r2SCAN meta-GGA run on Mn6Fe7 (C2/m, #12) finished: maximum atomic magnetic moment μ_max = 3.53 μB, magnetization = 1.56 T, Fermi-level spin polarization magnitude = 4 %, energy by which FM order is favored over the best competing order = -82 meV per magnetic atom
r²SCAN+rVV10 run on KTi4Se8 (R-3m, #166) finished: maximum atomic magnetic moment μ_max = 0.17 μB, magnetization = 0.02 T, Fermi-level spin polarization magnitude = 16 %
r²SCAN+rVV10 run on V5Te8 (C2/m) finished: maximum atomic magnetic moment μ_max = 1.97 μB, magnetization = 0.33 T, Fermi-level spin polarization magnitude = 80 %, energy by which FM order is favored over the best competing order = 16 meV per magnetic atom
r²SCAN+U run on LiMn2O(PO4)2 (Pnma, #62) finished: maximum atomic magnetic moment μ_max = 3.41 μB, magnetization = 0.00 T, energy by which FM order is favored over the best competing order = -2 meV per magnetic atom